| Formula | System | Functional | Remark | Common logarithm of the net per-site reaction rate in s⁻¹ at 150 °C, competition from other reactions ignored | Common logarithm of the net per-site reaction rate in s⁻¹ at 250 °C, competition from other reactions ignored | Common logarithm of the net per-site reaction rate in s⁻¹ at 350 °C, competition from other reactions ignored |
|---|---|---|---|---|---|---|
| OH-terminated amorphous SiO2 (4.1 OH nm⁻²) | reaction [C2H3O2]* + Hf(OiPr)4 → OiPr* + [C2H3O2]Hf(OiPr)3 (Hf(OiPr)4 = tetraisopropoxohafnium) at a full inhibitor layer of acetic acid (bound by AcOH + OH* → C2H3O2* + H2O; 3.4 per nm²), less one molecule per cell,, 1.45 nm² supercell, gas pressure 10 Pa | transition-state theory on HSE06-D3(BJ)//r²SCAN+rVV10 | not checked against measurements; an unconfirmed saddle; one patch of a glass that a learned potential made; the slab has a lower form; with estimated vibrations | 2.0 | 1.4 | 0.4 |